Calculated properties

- gaseous TaFCl2, name: dichlorofluorotantalum: binary-encounter-Bethe (BEB) theory on Hartree-Fock orbitals with an ωB97M-V threshold (remark: not checked against measurements; Hartree-Fock's electronic state may differ from DFT's; a ground state's spin is unsure; spin-contaminated) maximum total EI cross section 11.3 Å², incident electron energy at maximum ionization cross section 74 eV
- O vacancy in amorphous In–Zn–O with a cation ratio In:Zn of 1:2, number of atoms: 156, sample index: 7, Fermi level: CBM, reference: ½O2: HSE06 (relaxed in HSE06) (remark: a learned potential made the glass; not checked against measurements; corrected for the glass's own relaxation) formation energy of the energetically most favourable site, charge +2 1.42 eV, formation energy of the energetically most favourable site, charge 0 2.69 eV
- amorphous AlF3 model, reaction Al* + 3 F* + 3 HNMe2(g) → Al vacancy + Al(NMe2)3(g) + 3 HF(g) at a top Al atom (originally bonded to 5 F), 1.39 nm² slab cell: HSE06-D3(BJ)//r²SCAN+rVV10 (remark: r2SCAN+rVV10 missed its lab check on which materials etch; one site of one small amorphous model) overall reaction energy per atom removed 6.91 eV
- a-InGaZnO (In:Ga:Zn = 5:1:6), O atom (bonded to 3 In and 1 Ga at 1.93 to 2.35 Å), defect-free, melt-quenched sample 4: r²SCAN with semicore states (remark: such values missed their lab check; a learned potential made the glass) ¹⁷O quadrupole coupling C_Q (eQV_zz/h) -2.19 MHz
- a-InGaZnO (In:Ga:Zn = 1:2:1), Ga atom (bonded to 4 O; 3.93 Å from the defect) at interstitial H (charge -1; as H on metal; nearest metals Zn at 1.7 Å, In at 2.0 Å, In at 2.6 Å, Zn at 3.0 Å and Ga at 3.1 Å): LAK on r²SCAN geometries (remark: such values missed their lab check; a learned potential made the glass; usually not the lowest form at this charge) C_Q(⁷¹Ga) 20.6 MHz
- adsorbed BF3 on Si(111):CH3 with every surface Si site bearing one CH3, coverage 0.87 per nm², reacted: split into BCH3F2 (with CH3 from the surface, unbound) and F (on Si), 1 B-F bond opened: RPBE-D3//r²SCAN+rVV10 (remark: not checked against measurements; other products may be lower) ΔE_ads, reactive, from the gas phase (exothermic < 0) -0.30 eV
- an adlayer of atomic F on Si-terminated MnP-type RhSi(011) (axes b < a < c), 1.58 nm² cell: rev-vdW-DF2 WF at 0.6 per nm² 5.09 eV, layer-averaged Bader charge of the adsorbates at a surface density of 0.6 nm⁻² -0.86 e, WF at 2.5 per nm² 5.79 eV, layer-averaged Bader charge of the adsorbates at a surface density of 2.5 nm⁻² -0.86 e, WF at 5.1 per nm² 6.60 eV, layer-averaged Bader charge of the adsorbates at a surface density of 5.1 nm⁻² -0.84 e
- bare (111)-oriented copper surface, intact adsorbed Hf(OMe)4, coverage 1.14 × 10¹⁴ cm⁻²: r²SCAN on r²SCAN+rVV10 geometries work function after adsorption 4.16 eV
- Ru(0001), with a quarter layer of O in hcp hollows (2×2), surface Ru atom (bonded to H and 9 Ru, and to Si of the adsorbate; 1.2 Å below the adsorbate-free surface's top heavy atom) beside reacted SiH2Cl2 (split into ClHSi (on O and Ru), H (on Ru) and Cl (on Ru)), coverage 0.99 per nm²: RPBE ΔSCF on r²SCAN+rVV10 geometries (remark: its lab check passed, but had no case like this; other products may be lower) Ru 3d5/2 core-electron binding energy (CEBE) from E_F on a scale anchored to one measured line 279.76 eV, Ru 3d5/2 core-level shift with respect to the substrate line -0.24 eV
- Si at the Σ13 (431)[-111] symmetric tilt grain boundary in bcc Mo, energetically preferred site, 1.01 nm² of boundary area per solute atom: r²SCAN minimum Si-Mo distance from the solute 2.47 Å, q_Bader of the Si solute -0.66 e, volume of the Voronoi polyhedron around the Si solute 15.0 Å3
- gaseous TaF2(OH), name: difluoro(hydroxo)tantalum: ωB97M-V//ωB97X-D3(BJ) contribution of tantalum 5d atomic orbitals to the molecular orbital that loses an electron on vertical ionization 57 %, contribution of tantalum 6s atomic orbitals to the molecular orbital that loses an electron on vertical ionization 41 %, root-mean-square (RMS) radius of the orbital from which the electron is removed in vertical ionization 1.6 Å
- the gas-phase reaction HCOOH → COOH + H: ωB97M(2)//PBE0-D3(BJ) (remark: not checked against measurements) enthalpy change for the reaction at 298 K 411.1 kJ mol⁻¹
- β-trisilicon tetranitride, Sb replacing N, N site type: 3 × Si at mean 1.74 Å, spin polarization 0 μB at q = 0 and 1 μB at q = -1: DD-r²SCAN (remark: it has rearranged away from the named sites; one charge is never the lowest (negative U)) configuration-coordinate difference ΔQ between the q = 0 and q = -1 equilibrium geometries 2.44 amu^½ Å, ΔR_max between charge states 0 and -1 0.27 Å
- intermediate in the aqueous cleavage of the Si-Ge bond of SiF3-GeH3 (a cluster model of SiGe) by water, 3 further explicit waters, in pure water, associative path; at this point: adduct: B3LYP-D4/C-PCM Si–Ge_LG distance (LG: leaving group) 2.392 Å, d(Si–O) of the new bond 1.695 Å, bond angle between the newly attached and departing groups 122 degrees
- low quartz (silicon(IV) oxide), C replacing Si complexed with C replacing O, charge +1, spin 1/2, about C1 symmetry, nucleus: O with 1 C at 1.33 Å and 1 Si at 1.67 Å, 1.33 Å from the atom with the most spin: r²SCAN on HSE06 geometries (remark: in a test radical the isotropic part was over 25% off the all-electron value) a_iso(¹⁷O) -30.9 MHz, ¹⁷O dipolar hyperfine coupling T (A∥ = a_iso + 2T) -29.0 MHz
- amorphous HfO2/amorphous In2O3 heterostructure, O atom (bonded to 3 Hf at 2.08 to 2.48 Å and 1 In at 2.21 Å; 2.4 Å into the amorphous HfO2 from the interface) in a stack: HSE06 (remark: one small model of the interface) oxygen partial atomic charge (IAO scheme, ground state) -0.80 e
- perovskite LaAlO3, (111) film at -2% biaxial strain, space group C2/m, pseudocubic axes a ≤ b ≤ c, single domain at 0 K and fixed strain: r²SCAN+rVV10 with PBEsol's Born charges and ε∞ (remark: not checked against measurements; its symmetry isn't settled) isotropic average of the static dielectric tensor 23.3, out-of-plane static κ 25.3, static dielectric tensor component ε_aa 23.3, static permittivity in the b direction 23.3, static permittivity parallel to the c axis 23.3
- Si in place of one Ir atom 3.8 Å below the Ir(100) surface: RPBE on rescaled rev-vdW-DF2 geometries (remark: the same calculation in rev-vdW-DF2 missed its lab check on pure metals; the real surface reconstructs, unlike this one) E_sub (Si replacing Ir, solid Si and Ir as references) -0.20 eV
- gas-phase reaction InMe2Cl + NH3 → InMeCl(NH2) + CH4: transition-state theory on CCSD(T)//PBE0-D3(BJ) (remark: not checked against measurements; the barrier from the reactants' complex may be much higher) log10 of the pseudo-first-order rate constant in s⁻¹ at 100 Pa of co-reactant and 200 °C -7.4, log10 of the pseudo-first-order rate constant in s⁻¹ at 100 Pa of co-reactant and 300 °C -5.6, log10 of the pseudo-first-order rate constant in s⁻¹ at 100 Pa of co-reactant and 400 °C -4.3
- a-InGaZnO (In:Ga:Zn = 1:3:6), Zn atom (neighbours O at 1.88, 1.92 and 2.03 Å; H at 1.72 Å; nearest metal Zn at 2.69 Å; 1.72 Å from the defect) at an O vacancy holding two H (charge +1; as two H on metals; the missing O was bonded to 4 Zn; nearest metals Zn at 1.8 Å, Zn at 2.1 Å, Zn at 2.5 Å, Zn at 2.8 Å and Ga at 3.4 Å): HSE06 on r²SCAN geometries (remark: a learned potential made the glass; the structure isn't a minimum in HSE06; this form is never the stable one in HSE06) s-orbital spin population in the atom's PAW sphere -0.006 electrons, l = 1 projected spin population in the atom's PAW augmentation sphere 0.006 electrons, d-projected spin population within the atomic PAW sphere 0.029 electrons
- polar orthorhombic (Pca21) HfO2, polar-phase (111) in-plane lattice, ε_∥ = -1%, this phase in its lowest-energy epitaxial orientation: r²SCAN+rVV10 (remark: not checked against measurements) computed band gap 4.99 eV
- OSG (SiCOH) with two methyl groups per three Si atoms (modeled as Si27C18O45H54), one CO molecule, lowest-energy site in one cell, centered 2.77 Å from the nearest atom of the pristine glass, shortest contact C–H 2.60 Å: r²SCAN+rVV10 (remark: not checked against measurements; the glass is a bond-switching model) solution energy (relative to the free gas, negative if bound) -0.27 eV, zero-point energy (ZPE) contribution to the energy of solution 0.03 eV
- diffusion of the Sc vacancy along the coincidence interface of Al3Sc(111) with Si-terminated 3C-SiC(111), periodic interface cell with 4:13 surface cells, 13.9° between the lattices, SiC strain 4.1% × 4.1%: GGA-PBEsol (remark: the same calculation in r2SCAN missed its lab check; an idealized interface) energy of the defect at the boundary minus that of the same defect in bulk Al3Sc -0.41 eV
- the Ti vacancy on Si/Ti-terminated C49 TiSi2(001), ideal cut: GGA-PBEsol (remark: not checked against measurements; a lower form of the defect may exist; may not be converged with the cell's size; this ideal face wouldn't be stable in equilibrium) effective energy of formation at 300 °C with respect to the bulk stoichiometric crystal 0.83 eV